{"formula": "Sc3ZnAl2", "sg": "P4/mmm", "case": "(110) surface, 7.0 Å film", "xc": "PBEsol", "remark": "doubtful", "mean density of states in a window of roughly ±0.2 eV centred on E_F [states/eV per atom]": 0.939}